When AuCu8Pd5 in No. 38 is calculated with r2SCAN (remark: doubtful: the cell and its end members may not have kept one structure), the Au3Cu4–Pd3Cu4 mixing energy (I4/mmm endmembers as reference) is -18.71 meV per atom.